DFT results

Task: estimate the HSE06 on r2SCAN geometries result for an O atom (bonded to 3 Ga; 3.74 Å from the defect) at interstitial H (charge +1; as a hydroxyl; nearest metals Ga at 2.3 Å, Zn at 2.5 Å, Ga at 2.5 Å, Ga at 2.5 Å and Zn at 2.8 Å) in amorphous phase of In-Ga-Zn-O with 1:4:1 cation stoichiometry (remark: such values missed their lab check; a learned potential made the glass).
Answer: ¹⁷O QCC (C_Q) 4.30 MHz

Task: estimate the r2SCAN result for an O atom (bonded to 2 In and 1 Ga at 1.91 to 2.13 Å) in InGaZnO₄ (amorphous, low density, 5.53 g/cm³) (pristine structure from quench run 6) (remark: such values missed their lab check; a learned potential made the glass).
Answer: ¹⁷O QCC (C_Q) 4.78 MHz and η (EFG) 0.15

Task: estimate the r2SCAN result for an O atom (bonded to 2 In and 2 Zn at 1.99 to 2.18 Å) (the lower in coupling of 2 such) in amorphous In-Zn oxide (In:Zn = 1:3) (defect-free, quenched sample 3) (remark: such values missed their lab check; a learned potential made the glass).
Answer: ¹⁷O QCC (C_Q) -1.90 MHz and η (EFG) 0.84

Task: estimate the r2SCAN result for an O atom (bonded to 2 In and 2 Zn; to 3 In and 1 Zn without the defect; 1.95 Å from the defect) at an O vacancy (charge +2; the missing O was bonded to 2 In and 1 Zn; nearest metals Zn at 2.0 Å, In at 2.4 Å, In at 2.6 Å, In at 3.1 Å and Zn at 3.1 Å) in amorphous phase of In-Ga-Zn-O with 4:2:3 cation stoichiometry (remark: such values missed their lab check; a learned potential made the glass).
Answer: ¹⁷O QCC (C_Q) 2.09 MHz and η (EFG) 0.85

Task: estimate the HSE06 on r2SCAN geometries result for an O atom (bonded to 2 In and 2 Zn; 2.90 Å from the defect) at interstitial H (charge -1; as H on metal; nearest metals Zn at 1.6 Å, Zn at 1.7 Å, Zn at 2.9 Å, Ga at 3.2 Å and In at 3.5 Å) in amorphous phase of In-Ga-Zn-O with 1:1:4 cation stoichiometry (remark: such values missed their lab check; a learned potential made the glass; usually not the lowest form at this charge; includes a lasting rearrangement of the glass).
Answer: ¹⁷O QCC (C_Q) -3.17 MHz

Q: What does r2SCAN give for an O atom (bonded to 2 In and 1 Zn; 3.21 Å from the defect) at an O vacancy holding one H (charge +1; as H on metal; the missing O was bonded to 3 In; nearest metals In at 2.0 Å, In at 2.0 Å, In at 2.2 Å, Ga at 3.5 Å and Zn at 3.7 Å) in amorphous phase of In-Ga-Zn-O with 3:1:2 cation stoichiometry (remark: such values missed their lab check; a learned potential made the glass)?
A: The ¹⁷O QCC (C_Q) is 3.31 MHz and the η (EFG) is 0.54.

Q: What does r2SCAN give for an O atom (bonded to 1 In, 1 Ga and 1 Zn at 1.92 to 2.05 Å) in amorphous phase of In-Ga-Zn-O with 1:2:1 cation stoichiometry (pristine structure from quench run 3) (remark: such values missed their lab check; a learned potential made the glass)?
A: The ¹⁷O QCC (C_Q) is 4.05 MHz and the η (EFG) is 0.45.

Q: What does HSE06 on r2SCAN geometries give for an O atom (bonded to 3 In and 1 Ga; 3.06 Å from the defect) at interstitial H (charge -1; as H on metal; nearest metals In at 1.8 Å, Ga at 2.1 Å, In at 2.3 Å, Ga at 3.3 Å and In at 3.4 Å) in amorphous In-Ga oxide (In:Ga = 1:1) (remark: such values missed their lab check; a learned potential made the glass; usually not the lowest form at this charge; the sign means little, as η is near 1)?
A: The ¹⁷O QCC (C_Q) is 1.81 MHz.